Q: What does r2SCAN+rVV10 give for thorium tin selenide (ThSnSe3) (space group Cmcm)?
A: The ρ_calc is 7.06 g/cm^3, the formation energy ΔEcp relative to the most competing phases is 86 meV/atom and the atomization energy per atom is 4.91 eV atom⁻¹.

Q: What does r2SCAN give for the (210) surface of RhIrP (space group Pnma)?
A: The E_surf is 1.49 J/m^2.

Q: What does r2SCAN+rVV10 give for Mg2RuH6 (space group Fm-3m)?
A: The ρ_calc is 3.63 g/cm^3, the formation energy ΔEcp relative to the most competing phases is -102 meV/atom and the atomization energy per atom is 3.11 eV atom⁻¹.

Q: What does the study of a defect (r2SCAN+rVV10, along one configuration coordinate) give for As substituting for Se in cesium indium selenide (CsInSe2) (space group C2/c)?
A: The width of the acceptor-related luminescence band at room temperature is 0.37 eV and the defect electron-phonon coupling strength (Huang-Rhys S) is 29.6.

Q: What does r2SCAN+D4 give for platinum bismuth antimonide (PtBiSb) (space group P3m1)?
A: The ρ_calc is 11.45 g/cm^3, the formation energy ΔEcp relative to the most competing phases is 120 meV/atom and the density of states at the Fermi energy is 0.54 per eV per atom.

Q: What does r2SCAN+rVV10 give for Be3W3H16C4O12 (space group P-43n)?
A: The formation energy from the elements is -1.31 eV atom⁻¹.

Q: What does HSE06 give for Ga2HfSe2S2 (space group R3m)?
A: The calculated Eg^dir is 2.03 eV and the calculated electronic band gap Eg with SOC included is 1.30 eV.

Q: What does a learned potential, on a structure that the potential relaxed and DFT didn't give for CaHf7S12 (space group C2/m)?
A: The mean atomic volume of the structure optimised with a machine-learned potential and not with DFT is 21.00 A^3/atom, the MLFF formation energy E_form of the MLFF-optimised structure without DFT re-optimisation is -1.829 eV atom⁻¹ and the MLIP energy above competing phases (MLIP-relaxed structure, no DFT relaxation) is 34 meV/atom.

Task: estimate the r2SCAN result for the (111) surface of scandium aluminum nitride (Sc6Al2N) (space group Fm-3m).
Answer: E_surf 1.29 J/m^2

Experiment gives TaB2 (P6/mmm) a density of 12.54 g/cm³ (hexagonal, theoretical density) and a cohesive energy of 502.9 kcal/mol (derived from the formation enthalpy).
Q: What does r2SCAN give for AlB2-type tantalum diboride?
A: The ρ_calc is 12.30 g/cm^3, the formation energy ΔEcp relative to the most competing phases is 65 meV/atom, the atomization energy per atom is 7.46 eV atom⁻¹ and the density of states at the Fermi energy is 0.31 per eV per atom.

Task: estimate the r2SCAN result for the Li-Zr-Pt compound LiZrPt2 (space group Fm-3m).
Answer: mean atomic volume 16.3 A^3/atom

Task: estimate the r2SCAN+rVV10 result for OsSbS (space group Pbca).
Answer: mean atomic volume 18.2 A^3/atom